Relaxed structures from a DFT study of the aqueous cleavage of the Si-Si bond of Si(SiH3)F2-SiH3 (a cluster model of silicon) by HF2⁻; 1 further explicit water

They can include metastable forms and fragments. Learned potentials proposed many of the starting structures.

The reactants' complex (4 F, 9 H, 1 O and 3 Si atoms, charge -1, singlet), relaxed in B3LYP-D4 in a continuum of water:
17
pbc="F F F"
F 2.276 0.407 -1.782
Si 1.103 0.007 -0.69
F 1.435 1.107 0.469
Si -0.919 0.511 -1.773
Si 1.66 -2.162 0.018
F -1.593 1.51 2.293
F -0.912 3.574 1.519
O -0.655 -0.583 1.115
H -1.748 -0.718 -1.859
H -0.668 1.008 -3.153
H -1.658 1.553 -1.018
H 2.066 -2.141 1.446
H 0.492 -3.061 -0.153
H 2.79 -2.699 -0.787
H -1.223 2.628 1.871
H -1.406 -1.161 0.918
H -1.041 0.221 1.567

The products' complex (4 F, 9 H, 1 O and 3 Si atoms, charge -1, singlet), relaxed in B3LYP-D4 in a continuum of water:
17
pbc="F F F"
F -1.841 -0.953 -1.752
Si -0.843 0.413 -1.557
F -1.509 1.104 -2.891
Si 1.145 -0.828 -1.604
Si -0.674 -1.22 2.251
F -1.636 0.809 -0.171
F 0.141 1.844 -1.358
O 1.206 2.671 1.046
H 1.951 -0.55 -0.385
H 1.965 -0.407 -2.776
H 0.946 -2.299 -1.697
H -2.108 -0.892 2.431
H -0.47 -1.889 0.944
H -0.244 -2.139 3.335
H 0.822 2.363 0.2
H 0.141 0.016 2.315
H 1.009 1.956 1.67

An intermediate (4 F, 9 H, 1 O and 3 Si atoms, charge -1, singlet), relaxed in B3LYP-D4 in a continuum of water:
17
pbc="F F F"
F -0.608 1.838 1.807
Si -0.572 0.428 0.788
F 0.225 -0.418 1.972
Si -2.916 0.234 0.709
Si 0.767 1.595 -0.76
F 3.518 -0.967 0.321
F -0.525 -1.07 -0.224
O 1.756 -2.272 -0.786
H -3.39 0.401 -0.695
H -3.358 -1.121 1.15
H -3.649 1.232 1.538
H 1.228 0.789 -1.924
H 0.003 2.755 -1.305
H 1.977 2.16 -0.095
H 0.879 -1.848 -0.607
H 1.864 -2.248 -1.75
H 2.802 -1.487 -0.139

An intermediate (4 F, 9 H, 1 O and 3 Si atoms, charge -1, singlet), relaxed in B3LYP-D4 in a continuum of water:
17
pbc="F F F"
F 1.465 0.506 -1.285
Si 0.466 -0.647 -1.772
F 0.111 -0.261 -3.295
Si -1.423 -1.274 -0.561
Si 1.09 -0.176 2.143
F 1.449 -1.917 -1.95
F -1.128 1.591 -1.363
O -0.342 2.414 0.762
H -2.577 -1.155 -1.487
H -1.245 -2.699 -0.189
H -1.623 -0.445 0.642
H 2.541 -0.366 2.585
H 1.083 -1.279 1.078
H 0.446 -1.008 3.251
H -0.786 1.959 -0.463
H 0.141 1.654 1.262
H 0.332 3.104 0.64
